1. 4H-SiC, oxygen at an interstitial site (O(i)), 4H polytype, charge -1, spin 1/2, about Cs symmetry, nucleus: C with 4 Si at 1.86 to 1.87 Å, 1.86 Å from the atom with the most spin, mean of 2 alike: r2SCAN on HSE06 geometries (remark: this charge is never the stable one; probably depends on the cell's size) spin density integrated over the atom's Voronoi cell 0.028 electrons
2. Si-I, tin-iron pair (Sn(Si)–Fe(i)), charge +1, spin 3/2, about C2v symmetry, nucleus: Si with 4 Si at 2.35 to 2.36 Å, 4.77 Å from the atom with the most spin, mean of 2 alike: DFT-HSE06 spin density integrated over the atom's Voronoi cell -0.001 electrons, PAW-sphere s spin population of the atom -0.001 electrons, site-projected net spin of p character (PAW sphere) -0.002 electrons, d-projected spin magnetization within the atom's PAW sphere 0.001 electrons
3. β-Ga2O3 (space group C2/m, #12), chromium atom occupying a gallium lattice site (Cr(Ga)), charge +2, spin 1/2, on the Ga site with 4 O at a mean 1.84 Å, about Cs symmetry, nucleus: Cr with 4 O at 1.67 to 1.71 Å, part of the defect and with the most spin: DD-PBE0 on HSE06 geometries spin density integrated over the atom's Voronoi cell 1.001 electrons
4. sinoite (Si2N2O), carbon-vacancy pair (C(N)–Va(O)), charge +2, spin 1/2, about C1 symmetry, nucleus: Si with 1 O at 1.61 Å, 2 N at 1.70 to 1.75 Å and 1 C at 1.80 Å, 1.8 Å from the atom with the most spin: r2SCAN on HSE06 geometries spin density integrated over the atom's Voronoi cell 0.011 electrons
5. C (space group Fd-3m, #227), substitutional oxygen (O(C)), charge -1, spin 1/2, about Cs symmetry, nucleus: C with 3 C at 1.46 to 1.48 Å, 2.94 Å from the atom with the most spin: r2SCAN on HSE06 geometries spin density integrated over the atom's Voronoi cell 0.187 electrons
6. low quartz (SiO2), lithium at an interstitial site (Li(i)), charge 0, spin 1/2, about C1 symmetry, nucleus: Si with 4 O at 1.65 to 1.76 Å, with the most spin: DD-PBE0 on HSE06 geometries (remark: this charge is never the stable one; its structure isn't quite that of the measured centre) spin density integrated over the atom's Voronoi cell 0.532 electrons
7. Ge-I, vacancy-oxygen pair (Va(Ge)–O(i)), at the measured lattice, charge -1, spin 1/2, about Cs symmetry, nucleus: Ge with 3 Ge at 2.46 to 2.55 Å, with the most spin: DFT-HSE06 (remark: probably depends on the cell's size; sensitive to the k-mesh) spin density integrated over the atom's Voronoi cell 0.199 electrons, PAW-sphere s spin population of the atom 0.063 electrons, site-projected net spin of p character (PAW sphere) 0.075 electrons, d-projected spin magnetization within the atom's PAW sphere -0.001 electrons
8. monoclinic HfO2 (space group P2_1/c, #14), yttrium-vacancy pair (Y(Hf)–Va(O)), charge 0, spin 1/2, on the O site with 3 Hf at a mean 2.08 Å, about C1 symmetry, nucleus: Hf with 7 O at 2.04 to 2.25 Å, 3.38 Å from the atom with the most spin: r2SCAN on HSE06 geometries spin density integrated over the atom's Voronoi cell 0.006 electrons
9. β-Si3N4 (space group P6_3/m, #176), germanium atom occupying a nitrogen lattice site (Ge(N)), charge 0, spin 1/2, on the N site with 3 Si at a mean 1.73 Å, about C3h symmetry, nucleus: Si with 3 N at 1.71 to 1.73 Å and 1 Ge at 2.14 Å, 2.14 Å from the atom with the most spin, mean of 3 alike: DFT-HSE06 (remark: this charge is never the stable one) spin density integrated over the atom's Voronoi cell 0.030 electrons, PAW-sphere s spin population of the atom -0.003 electrons, site-projected net spin of p character (PAW sphere) -0.004 electrons, d-projected spin magnetization within the atom's PAW sphere 0.009 electrons
10. zinc-blende Si0.5Ge0.5 (space group F-43m, #216), iron at an interstitial site (Fe(i)), an ordered alloy, charge 0, spin 1, about Td symmetry, nucleus: Si with 4 Ge at 2.40 Å, 9.9 Å from the atom with the most spin, mean of 12 alike: DFT-HSE06 spin density integrated over the atom's Voronoi cell 0.000 electrons
11. hexagonal GaN, nickel atom occupying a gallium lattice site (Ni(Ga)), charge 0, spin 3/2, about C3v symmetry, nucleus: Ni with 4 N at 1.94 to 1.95 Å, part of the defect and with the most spin: DFT-HSE06 spin density integrated over the atom's Voronoi cell 1.977 electrons, PAW-sphere s spin population of the atom -0.002 electrons, site-projected net spin of p character (PAW sphere) 0.054 electrons, d-projected spin magnetization within the atom's PAW sphere 1.842 electrons
12. wurtzite ZnO (space group P63mc), Se on O's site, charge +1, spin 1/2, about C1 symmetry, nucleus: Se with 4 Zn at 2.38 to 2.49 Å, part of the defect and with the most spin: r2SCAN on HSE06 geometries spin density integrated over the atom's Voronoi cell 0.339 electrons
13. monoclinic ZrO2 (space group P21/c), vacancy of O next to a vacancy of O, charge -1, spin 1/2, on the O site with 4 Zr at a mean 2.21 Å and the O site with 4 Zr at a mean 2.21 Å, about Ci symmetry, nucleus: Zr with 5 O at 2.06 to 2.26 Å, with the most spin, mean of 2 alike: PBEsol on HSE06 geometries spin density integrated over the atom's Voronoi cell 0.246 electrons
14. α-Al2O3, silicon-hydrogen pair (Si(Al)–H(i)), charge +1, spin 1/2, about C1 symmetry, nucleus: Si with 6 O at 1.76 to 1.88 Å, part of the defect, 3.61 Å from the atom with the most spin: r2SCAN on HSE06 geometries (remark: this charge is never the stable one) spin density integrated over the atom's Voronoi cell 0.003 electrons
15. rutile SnO2 (space group P42/mnm), Si on Sn's site, charge +1, spin 1/2, about C2v symmetry, nucleus: Sn with 6 O at 2.06 to 2.09 Å, 4.87 Å from the atom with the most spin, mean of 4 alike: DFT-HSE06 spin density integrated over the atom's Voronoi cell 0.000 electrons